[rev-vdW-DF2] BiBr2I in C2/m: incompressibility = 12 GPa
[PET-OMat-S (machine-learned potential)] Ta6Pt7 intermetallic in R-3m: incompressibility = 235 GPa
[SevenNet-0 (machine-learned potential)] PdNi2BiIn6 intermetallic in Pm: incompressibility = 52 GPa
[PBEsol] CaB2Se4 in I4/m: incompressibility = 30 GPa
[SevenNet-l3i5 (machine-learned potential)] Al4CN2S in I-42m: incompressibility = 153 GPa
[PET-OMAD-S (machine-learned potential)] Au4Ag2Sn3 intermetallic in C2/m: incompressibility = 92 GPa
[MACE-MPA-0 (machine-learned potential)] Mg2Zn5O7 (magnesium zinc oxide) in Imm2, Imm2-ordered, unlike-pair fraction 29%: incompressibility = 126 GPa
[PET-OMAD-S (machine-learned potential)] BaRhIrSn2 intermetallic in I-4m2: incompressibility = 76 GPa
[MACE-MPA-0 (machine-learned potential)] Ta5Mn3 intermetallic in P4/mmm: incompressibility = 260 GPa
[PET-MAD-S 1.6 (machine-learned potential)] L12 AgCu3 in Pm-3m, in the PdCu3 lattice: incompressibility = 153 GPa
[SevenNet-l3i5 (machine-learned potential)] Li2CaMgI6 (lithium calcium magnesium iodide) in R3: incompressibility = 21 GPa
[PET-MAD-S 1.6+D3(BJ) (machine-learned potential)] Zr2TiSn2Se10 (zirconium titanium tin selenide) in P3m1: incompressibility = 36 GPa
[r2SCAN] CsAlSe2 (cesium aluminum selenide) in C2/c: incompressibility = 15 GPa
[SevenNet-l3i5 (machine-learned potential)] La3TeO3 in R-3: incompressibility = 61 GPa
[r2SCAN] LaPdAl5 intermetallic in P4/mmm: incompressibility = 85 GPa
[MACE-MPA-0 (machine-learned potential)] Zr4NbN4 in I4/m: incompressibility = 214 GPa